Simulation summary

With PBE0@PBE, we obtain for Mg2Cd3ZnO6 in P2/m (-1.5% uniaxial strain along [010]) a calculated smallest direct gap of 2.836 eV.
Calculations on ilmenite lithium niobate (+1.8% shear deformation between [1-100] and [0001]) with r2SCAN yield a calculated smallest direct gap of 4.385 eV. In experiments on unstrained LiNbO3 (R3c), the smallest direct gap is 4.0 eV (single crystal, 298 K, direct transition).
With HSE06, we obtain for a sheet of WMoS3Se (+2% uniaxial strain in its plane, at right angles to a shortest lattice vector) a calculated smallest direct gap of 2.048 eV, an E$_{strained}$ − E$_{unstrained}$ of 5.008 meV per atom and an in-plane uniaxial stress (+ tensile, − compressive) of 2.685 N/m.
Calculations on monoclinic tetrafluoroethylene in P2$_{1}$/c (pressurized to 6 GPa) with evGW0@r²SCAN yield a calculated smallest direct gap of 9.688 eV.
With GW (G0W0@r²SCAN), we obtain for triclinic C$_{34}$H$_{44}$ in P-1 (pressurized to 3 GPa) a calculated smallest direct gap of 2.887 eV.
With PBEsol+D3(BJ), we obtain for monoclinic C$_{6}$H$_{4}$S$_{4}$ in P2$_{1}$/c (pressurized to 6 GPa) a calculated smallest direct gap of 0.677 eV.
Calculations on orthorhombic RbCaClBr$_{2}$ in Cmcm with PBE0 yield a calculated smallest direct gap of 6.754 eV.
Calculations on trigonal NaCaScF$_{6}$ in P3 (cell parameters taken from NaCaYF$_{6}$) with HSE06 yield a calculated smallest direct gap of 8.511 eV.
With HSE06, we obtain for Na4AlGa3O8 in P1 a calculated smallest direct gap of 5.004 eV.
With r2SCAN, we obtain for monoclinic In$_{5}$AlP$_{6}$ in Pm (+2.25% equibiaxial strain in (010), other strain components zero) a calculated smallest direct gap of 1.008 eV.
Calculations on tetragonal LuBiAl$_{2}$O$_{6}$ in P4/mmm with HSE06 yield a calculated smallest direct gap of 4.564 eV.
Calculations on monoclinic Ba$_{3}$In$_{2}$As$_{2}$P$_{2}$ in Cm ((001) biaxial strain, ε = +1.5%) with r²SCAN0 yield a calculated smallest direct gap of 1.978 eV.